ZrCrSi (P4/nmm) | r²SCAN | permittivity at 633 nm (ε1): 2.9 | permittivity at 633 nm (ε2): 20
Sc5GaS4 (I4/m) | r²SCAN | quadrupole coupling size (S): 1.07 MHz | highest NQR line (S): 0.577 MHz
LaZnGeBr (R-3m) | r2SCAN+rVV10 shifted to the HSE06 gap | refractive index at long wavelengths: 3.42 | electronic permittivity: 11.7 | refractive index at 589 nm: 3.96 | birefringence at long wavelengths: 0.138 | birefringence at 589 nm: 0.770 | onset of direct absorption at 1 per μm: 1.32 eV
CaHfAu2 (P4/mmm) | r²SCAN | mean Bader basin volume (Ca): 14.2 Å³ | mean Bader basin volume (Hf): 13.7 Å³ | mean Bader basin volume (Au): 29.3 Å³
ThRu3Si2 (P6/mmm) | r²SCAN | electrons per atom (filled shells, Si 3p): 2.6 | band centre from the Fermi level (filled shells, Si 3p): -3.96 eV
Ag2BeSnSe4 (I-42m) | r2SCAN+rVV10 | electron density of states mass: 0.083 m_e | effective density of conduction states at 300 K: 6e+17 per cm³ | distance to the next conduction band: 1.78 eV | hole mass: 0.66 m_e | hole density of states mass: 1.7 m_e | effective density of valence states at 300 K: 5.4e+19 per cm³
La3Cu2Au4 (C2/m) | r²SCAN | interband ε2 (0.5 eV): 60 | interband ε2 (0.75 eV): 48 | interband ε2 (1 eV): 39 | interband ε2 (1.25 eV): 34 | interband ε2 (1.5 eV): 20 | interband ε2 (2 eV): 6.2
Sr2Bi2Se5 (P-3m1) | r2SCAN+rVV10 | bulk over shear modulus: 1.64 | longitudinal sound speed: 3.35 km/s | transverse sound speed: 1.94 km/s | mean sound speed: 2.15 km/s | Debye temperature: 207 K | minimum lattice thermal conductivity: 0.42 W/(m K)